Antimony replacing sulfur in hexagonal Ga2S3 was studied in the study of a defect (r²SCAN, against HSE06's band edges), where its E_form (mid-gap Fermi level, growth conditions favoring the defect) equals 1.24 eV.
Ga2MgSiAs4 (space group I-42m, No. 121) was studied in r²SCANh, where its magnetization M equals 0.00 Bohr magnetons per atom.
Within r2SCAN, a neutral S vacancy in Sr8Ga16S31 (space group P1) (S-rich) is found to have a ΔEf of 2.04 eV.
Al6Mg4O12S (space group I-43m, No. 217) was studied in EOM-CCSD, where its average transition energy of the F-center absorption band at the EOM-CCSD level equals 3.39 eV, its EOM-CCSD energy of the lowest component of the F-centre absorption band equals 3.389 eV and its energy splitting ΔE of the F center's optical absorption band in EOM-CCSD equals 0.00 eV.
Within r²SCAN+rVV10, Bi4Au3Nd3(332) (space group I-43d, No. 220) (remark: may be polar) is found to have a surface energy of 1.08 J/m^2.
Ca2PO3N (space group Pnma, No. 62) was studied in HSE06, where its calculated Eg equals 5.42 eV.
Within HSE06, Ba16Cu32O31S (space group Imm2) is found to have a magnetization M of 0.00 Bohr magnetons per atom.
Within PBEsol, CuSi (space group Immm) is found to have a magnetization M of 0.00 Bohr magnetons per atom.